Calculated properties

compound	symmetry	system	functional	remark	cell spin magnetic moment [Bohr magnetons]	maximum site-projected spin moment [Bohr magnetons]
BaWN3	P1	O substituting for N (site 5 of 6), 1 in 18	r2SCAN+rVV10	-	1	0.240
Sc₅InN₆	No. 47	neutral vacancy on the Sc sublattice (site 2 of 3), 48-atom simulation cell	SCAN+rVV10	doubtful: the moment doesn't fit the electron count, so bands are partly filled on this k-mesh	2.366	0.254
Ba2LaTaO6	C2/m	As substituting for O (4-fold site), 1 in 24	LDA	-	1	0.307
ordered Mg₀.₄Zn₀.₆S₀.₂Se₀.₈	No. 160	Bi dopant on a Mg site (site 2 of 2), on 1 of 8 sublattice sites	PBEsol	doubtful: the moment doesn't fit the electron count, so bands are partly filled on this k-mesh	0.779	0.195